InSc3N4 [P4/mmm] by PBEsol on HSE06 bands+SOC (remark: doubtful) → c-axis electron mobility μ_n (300 K) 0.116 cm² V⁻¹ s⁻¹, μ_n (∥ stress, 300 K) 0.116 cm² V⁻¹ s⁻¹, direction-averaged hole drift mobility at 300 K 181.5 cm² V⁻¹ s⁻¹, basal-plane μ_p at 300 K 255.7 cm² V⁻¹ s⁻¹, hole mobility along the c axis at 300 K 33.12 cm² V⁻¹ s⁻¹, 300 K mobility of holes in the loading direction 33.12 cm² V⁻¹ s⁻¹
Cd2RhMg3 [P4/mmm], at the lattice parameters of Mg3RhAg2 by HSE06 → average DOS within approximately ±0.2 eV of the Fermi level 0.214 states/eV per atom
ScNaFr2Br2Cl4 [I4/mmm] by PBEsol (remark: doubtful) → effective mass of electrons 2.51 m₀
AlClIBr [P1] by rVV10 → calculated band gap 2.8 eV